First-principles data

CaLaIrCu (Amm2) by PET-OMat-S (machine-learned potential) => bulk modulus 60 GPa
TiPdAl (P6<sub>3</sub>/mmc) by r2SCAN => density of states within about 0.4 eV of the Fermi level 0.688 states/eV per atom
Al<sub>2</sub>PBi (I-42d), substitutional C on the P site (CP), 1 in 8 by PBEsol => substitution energy 1.99 eV
(010) ordered AlP<sub>0.8</sub>Sb<sub>0.2</sub> surface (Cm), 4.0 Å film by r2SCAN => surface energy 0.71 J/m2
Ta<sub>3</sub>Mo<sub>2</sub> (I4/mmm) by HSE06 => density of states within about 0.4 eV of the Fermi level 0.760 states/eV per atom
Co (P6/mmm) by HSE06 (remark: doubtful: the cells may be in different spin or electronic states, so their differences needn't come from the stated change) => net moment 1.98 μB/atom; vs lab value: Co (P63/mmc): saturation moment per atom = 1.71 μB (298 K)
CoIn<sub>3</sub> (P4<sub>2</sub>/mnm) by r2SCAN => energy of formation -0.02 eV/atom
Ti<sub>2</sub>C (I4<sub>1</sub>/amd), substitutional Ta on the Ti site (TaTi), 1 in 16 by PBEsol => substitution energy 0.20 eV